Computed values

CoCuAl5 (Cm), -1.2% uniaxial strain along [010]; r2SCAN; theoretical E_gap: 0.00 eV
BaSr2Sn3O9 (P4/mmm), +0.8% biaxial strain in the (001) plane; PBEsol; elastic strain energy: 1.590 meV per atom; ⟨σ∥⟩ (tension positive): 2.574 GPa
HfTiCSi (R3m), +3% biaxial strain in the (0001) plane; PBEsol; D(E) averaged from about 0.2 eV below to about 0.2 eV above EF: 0.454 states/eV per atom; Fermi velocity averaged over the Fermi surface: 4.449 10⁵ m/s
C₇PbSi₄ (P6̄), external pressure of 1 GPa; HSE06@PBE; theoretical E_gap: 0.77 eV
ordered W₀.₅Mo₀.₅N (Cc), +1.5% biaxial strain parallel to (010); PBEsol; volume per atom: 10.1 Å³ per atom
ordered TiS₀.₅Se₁.₅ (P3m1); rev-vdW-DF2 (remark: doubtful: it includes the strain energy of another functional's geometry); E_f: -1.10 eV/atom
D023 zirconium trialuminide (I4/mmm), external pressure of 15 GPa; r2SCAN; ΔV/V0: -10.36 %
SnSiO4 (P2); rigid-ion Morse (force field); volume per atom: 14.8 Å³ per atom
BaLaZr2O6 (Fm-3m); PBEsol (remark: doubtful: it includes the strain energy of another functional's geometry); E_f: -3.28 eV/atom
ordered InP₀.₂₅As₀.₅Sb₀.₂₅ (Cm), -0.75% biaxial strain parallel to (001); PBEsol; volume per atom: 28.6 Å³ per atom
SrZnVO4 (I4mm); r2SCAN (remark: doubtful: it includes the strain energy of another functional's geometry); E_f: -2.29 eV/atom
BaINSr (R3m); revTPSS; theoretical E_gap: 1.54 eV
ordered Sr₀.₅Ca₀.₅Zr₀.₅Ti₀.₅O₃ (P4̄2c), [001] axis strained uniaxially by -1%; LDA; mh* (harmonic average over directions): 1.155 mₑ; elastic strain energy: 1.369 meV per atom; axial stress under uniaxial loading (tensile positive): -3.511 GPa
N₃NbTi₂ (Immm), [100] axis strained uniaxially by -1.5%; PET-OMat-S (machine-learned potential); elastic strain energy: 2.371 meV per atom; axial stress under uniaxial loading (tensile positive): -5.027 GPa
ordered Ba₀.₅Sr₀.₅HfO₃ (P4/mmm), +1.5% biaxial strain parallel to (110); PBEsol; volume per atom: 14.3 Å³ per atom
B2 cobalt aluminide (Pm3̄m), external pressure of 9 GPa; MS2; D(E) averaged from about 0.2 eV below to about 0.2 eV above EF: 0.293 states/eV per atom; Fermi velocity averaged over the Fermi surface: 2.865 10⁵ m/s
AlTaO₄ (aluminium tantalate) (Cmmm), ε_biax = +2% in the (100) plane, all other strains zero; PBE; elastic strain energy: 13.76 meV per atom; ⟨σ∥⟩ (tension positive): 10.29 GPa
Se₂Te₂VZr (Pm), +6.75% shear deformation between [010] and [001]; r2SCAN+rVV10; net magnetic moment μ: 0.23 μ_B/atom
ordered Pd₂Ge₀.₇₅Si₀.₂₅ (P6̄m2); WC; D(E) averaged from about 0.4 eV below to about 0.4 eV above EF: 0.463 states/eV per atom
Co₃Fe₅ (Im3̄m); MACE-MPA-0 (machine-learned potential); volume per atom: 11.7 Å³ per atom
Bi2O2Se (I4/mmm); PBEsol; theoretical E_gap: 0.45 eV
ordered InSb₀.₅As₀.₅ (P3m1); PBE (remark: without LO-TO splitting); highest optical phonon frequency at Γ: 197 cm⁻¹
AgNO3 (R3m); LAK; CBM effective mass: 0.94 mₑ
tetragonal copper cadmium germanium selenide, -3.6% biaxial strain parallel to (001); LDA; elastic strain energy: 14.91 meV per atom; ⟨σ∥⟩ (tension positive): -3.067 GPa